First-principles data

We ran PBE+D3(BJ) on orthorhombic GeCP2H5I3 [#38] and found that its m_h* (harmonic average over directions) is 0.965 m₀.

We ran DFT (PBE) on cubic HgTi3 [#221] and found that its average DOS within approximately ±0.2 eV of the Fermi level is 1.240 states/eV per atom.